DFT results

With r²SCAN, we obtain for PbCl2-type ThO2 a thorium electric field gradient (V_zz) of -18.1 ×10²¹ V/m², a Th-site field-gradient asymmetry parameter of 0.54, a magnitude of C_Q(Th) of 1361 MHz and a highest Th NQR frequency of 389 MHz.
Calculations on EuZn2Ge2 (P4/nmm, #129) with r²SCAN yield a europium electric field gradient (V_zz) of 3.73 ×10²¹ V/m², a Eu-site field-gradient asymmetry parameter of 0.00, a magnitude of C_Q(Eu) of 81.5 MHz and a highest Eu NQR frequency of 24.5 MHz.
With r²SCAN, we obtain for ZrTi3Sb2As2 (P3m1, #156) a zirconium electric field gradient (V_zz) of -1.44 ×10²¹ V/m², a Zr-site field-gradient asymmetry parameter of 0.00, a magnitude of C_Q(Zr) of 6.14 MHz and a highest Zr NQR frequency of 1.84 MHz.
Calculations on Zr4PdAl (I422, #97) with r²SCAN yield a zirconium electric field gradient (V_zz) of -7.52 ×10²¹ V/m², a Zr-site field-gradient asymmetry parameter of 0.17, a magnitude of C_Q(Zr) of 32.0 MHz, a highest Zr NQR frequency of 9.54 MHz, a palladium electric field gradient (V_zz) of -1.91 ×10²¹ V/m² and a Pd-site field-gradient asymmetry parameter of 0.00.
Calculations on LaScIr (P4/nmm) with r²SCAN yield a lanthanum electric field gradient (V_zz) of 13.4 ×10²¹ V/m², a La-site field-gradient asymmetry parameter of 0.00, a magnitude of C_Q(La) of 66.7 MHz, a highest La NQR frequency of 14.3 MHz, a scandium electric field gradient (V_zz) of 1.50 ×10²¹ V/m² and a Sc-site field-gradient asymmetry parameter of 0.00.
Calculations on RbPaGeO5 (C2/c, #15) with r²SCAN yield a rubidium electric field gradient (V_zz) of 6.34 ×10²¹ V/m², a Rb-site field-gradient asymmetry parameter of 0.91, a magnitude of C_Q(Rb) of 20.5 MHz, a highest Rb NQR frequency of 11.6 MHz, a protactinium electric field gradient (V_zz) of 50.9 ×10²¹ V/m² and a Pa-site field-gradient asymmetry parameter of 0.14.
Calculations on Sr2Rh3AgSb4 (P-4m2, #115) with r²SCAN yield a strontium electric field gradient (V_zz) of -1.29 ×10²¹ V/m², a Sr-site field-gradient asymmetry parameter of 0.68, a magnitude of C_Q(Sr) of 9.50 MHz, a highest Sr NQR frequency of 1.52 MHz, a silver electric field gradient (V_zz) of 1.62 ×10²¹ V/m² and an Ag-site field-gradient asymmetry parameter of 0.00.
Calculations on YMn4P2 (P42/mnm, #136) with r²SCAN yield a phosphorus electric field gradient (V_zz) of 0.39 ×10²¹ V/m² and a P-site field-gradient asymmetry parameter of 0.69.
With r²SCAN, we obtain for HgTl2Pb2 (I4/mmm, #139) a thallium electric field gradient (V_zz) of 1.33 ×10²¹ V/m², a Tl-site field-gradient asymmetry parameter of 0.00, a lead electric field gradient (V_zz) of -10.5 ×10²¹ V/m² and a Pb-site field-gradient asymmetry parameter of 0.00.
Calculations on SrAuIn2 (P21/m, #11) with r²SCAN yield a strontium electric field gradient (V_zz) of 2.80 ×10²¹ V/m², a Sr-site field-gradient asymmetry parameter of 0.96, a magnitude of C_Q(Sr) of 20.7 MHz and a highest Sr NQR frequency of 3.17 MHz.
With r²SCAN, we obtain for Hf3Ru4Sb (R-3m, #166) an antimony electric field gradient (V_zz) of -0.86 ×10²¹ V/m², a Sb-site field-gradient asymmetry parameter of 0.00, a magnitude of C_Q(Sb) of 11.3 MHz and a highest Sb NQR frequency of 3.39 MHz.
With r²SCAN, we obtain for YSc2Pd4Al (R-3m, #166) an aluminum electric field gradient (V_zz) of -0.82 ×10²¹ V/m², an Al-site field-gradient asymmetry parameter of 0.00, a magnitude of C_Q(Al) of 2.92 MHz and a highest Al NQR frequency of 0.876 MHz.